Calculated properties

Calculations on additional O atom adsorbed on the Si-terminated (112) surface of tetragonal WSi2 carrying 12.9 preadsorbed O per nm² (slab cell with a surface area of 1.24 nm²) with rev-vdW-DF2 (remark: the surface itself rearranges; the layer rearranges into a higher form than its reference, and a lower one may exist; may include a further rebuilding of the surface) yield a shortest bond from adsorbate O to surface Si of 1.65 Å. With r²SCAN+rVV10, we obtain for O3 on clean β-Si3N4(10-10) (molecular adsorption, coverage 0.76 nm⁻²) (remark: a bond of the surface opens) a shortest bond from adsorbate O to surface Si of 1.68 Å and a largest change in O-O bond length on adsorption of 0.216 Å.